Calculated properties

formula & system & method & remark & log10 uptake-rate ratio, Ru(0001) vs. H-terminated Si3N4, at 150 °C & log10 uptake-rate ratio, Ru(0001) vs. H-terminated Si3N4, at 250 °C & log10 uptake-rate ratio, Ru(0001) vs. H-terminated Si3N4, at 350 °C \\
\hline
bare Ru(0001) versus β-Si3N4(0001) with 6.0 Si-H and 6.0 NH per nm² & initial uptake of tricarbonyl(trimethylenemethane)ruthenium with no inhibitor, gas-phase precursor at a pressure of 10 Pa & transition-state theory on r²SCAN+rVV10 (no better than guessing on published processes) & this method missed its lab check on sticking probabilities; first steps on ideal surfaces, not a film's selectivity; this approach missed its lab check on selectivity; uptake on H-terminated Si3N4 is rough; uptake on Ru(0001) may be too high & 20.3 & 17.5 & 15.6 \\